{"compound": "Nb2CO", "space_group": "R-3m", "system": "neutral Nb vacancy, 28-atom cell, from the pure elements", "method": "PBEsol", "formation energy [eV]": 0.7}
{"compound": "CoFe", "space_group": "Cmme", "experiment": "CoFe (Pm-3m): saturation moment per atom 2.5 μB (0 K)", "method": "LDA", "net magnetic moment [μB per atom]": 2.0}
{"compound": "ordered PtSe0.25S1.75", "system": "Cl atom occupying a S lattice site (site 1 of 3) in a sheet, 1 out of 21", "method": "HSE06", "largest spin moment on one atom [μB]": 0.150}
{"compound": "zinc-blende ScN(110) slab", "system": "slab thickness = 5.1 Å", "method": "HSE06", "ionization potential [eV]": 4.0}
{"compound": "L11 NiCu", "space_group": "R-3m", "system": "(10-10) surface, 5.7 Å film", "method": "RPBE", "remark": "doubtful: it includes the strain energy of another functional's geometry", "surface energy [J/m²]": 1.6}
{"compound": "Co2 Fe1 Ga1 Ti2", "space_group": "Cmcm, orthorhombic", "method": "PBE", "mean distance from Co to its 12 nearest neighbours [Å]": 2.610}
{"compound": "chalcopyrite AgGaSe2", "space_group": "I-42d, tetragonal", "experiment": "band gap 1.8 eV (chalcopyrite, 298 K)", "method": "HSE06", "theoretical widest gap near the Fermi level [eV]": 1.311, "theoretical gap between filled and empty levels [eV]": 1.311}
{"compound": "Li1 N3 Na2 O6", "space_group": "Imm2, orthorhombic", "method": "PBEsol", "formation energy [eV per atom]": -1.0}
{"compound": "InGa2Al3N6", "space_group": "Cm", "system": "neutral Al vacancy (site 1 of 3), 36-atom cell", "method": "HSE06@PBE", "theoretical widest gap near the Fermi level [eV]": 1.125, "theoretical gap between filled and empty levels [eV]": 0.453, "net spin moment of the cell [μB]": 3, "largest spin moment on one atom [μB]": 0.228}
{"compound": "Ge1 Mg3 N6 Si2", "space_group": "P31m, trigonal", "method": "PBEsol", "remark": "doubtful", "hole mass (harmonic mean over directions) [m_e]": 0.865}
{"compound": "TiNbCN", "space_group": "C2/m", "method": "PBEsol", "lowest optical phonon at the zone centre (negative if imaginary) [cm⁻¹]": 173.9}
{"compound": "Au1 In8 Pd1", "space_group": "C222, orthorhombic", "method": "MACE-MPA-0 (machine-learned potential)", "bulk modulus [GPa]": 42}